compound & symmetry & system & functional & result \\
\hline
MoPd$_{7}$ & I4/mmm, no. 139 & -2.25% equibiaxial strain in (100) & MEAM (force field) & ΔE vs. the undeformed cell 8.675 meV atom⁻¹; average of the two in-plane principal stresses (tension taken as positive) -4.457 GPa \\
PbNiBiF & P4/nmm, no. 129 & uniaxial [001] strain of +1.5%, laterally clamped & DFT (PBEsol) & ΔE vs. the undeformed cell 0.870 meV atom⁻¹; uniaxial stress (tension positive) 1.077 GPa \\
LiAs$_{3}$O$_{8}$ & C2/m, no. 12 & -3% equibiaxial strain in (001) & CHGNet 0.3.0 (machine-learned potential) & ΔE vs. the undeformed cell 11.23 meV atom⁻¹; average of the two in-plane principal stresses (tension taken as positive) -4.751 GPa \\
Ag7Al3 & C2/m & +2.25% shear strain between [001] and [010] & DFT (PBEsol) & ΔE vs. the undeformed cell 1.602 meV atom⁻¹; stress in shear 1.399 GPa \\
BaCr2O5 & Pmmn & +1.5% uniaxial strain along [001] & DFT (PBEsol) & ΔE vs. the undeformed cell 0.365 meV atom⁻¹; uniaxial stress (tension positive) 0.587 GPa \\
ScInTe$_{3}$ & Cmc2$_{1}$, no. 36 & -4.5% strain applied along the [100] axis & rev-vdW-DF2 & ΔE vs. the undeformed cell 11.37 meV atom⁻¹; uniaxial stress (tension positive) -2.486 GPa \\
Zn$_{4}$SiGe$_{3}$O$_{12}$ & Cm, no. 8 & +1% equibiaxial strain in (010) & rigid-ion Morse (force field) & ΔE vs. the undeformed cell 0.750 meV atom⁻¹; average of the two in-plane principal stresses (tension taken as positive) 0.861 GPa \\
Co$_{5}$Cu$_{3}$ & R-3m, no. 166 & +0.75% equibiaxial strain in (0001) & EAM (force field) & ΔE vs. the undeformed cell 1.254 meV atom⁻¹; average of the two in-plane principal stresses (tension taken as positive) 2.302 GPa \\
Ga4BPAs4 & Imm2 & +2% biaxial strain in the (100) plane & DFT (r2SCAN) & ΔE vs. the undeformed cell 9.414 meV atom⁻¹; average of the two in-plane principal stresses (tension taken as positive) 3.621 GPa \\
V3WCN2 & Imm2, No. 44 & +2.4% (010) biaxial strain & PET-OMAD-S (machine-learned potential) & ΔE vs. the undeformed cell 21.56 meV atom⁻¹; average of the two in-plane principal stresses (tension taken as positive) 13.50 GPa \\
In$_{2}$Ga$_{2}$PSb$_{3}$ & P3m1, no. 156 & -2.4% biaxial strain in (0001), no Poisson relaxation & hybrid DFT (HSE06) & ΔE vs. the undeformed cell 13.46 meV atom⁻¹; average of the two in-plane principal stresses (tension taken as positive) -3.246 GPa \\
Rb2Al2BiAsH2 & Pm & -2.4% uniaxial strain along [010] & DFT (r2SCAN) & ΔE vs. the undeformed cell 2.827 meV atom⁻¹; uniaxial stress (tension positive) -1.432 GPa \\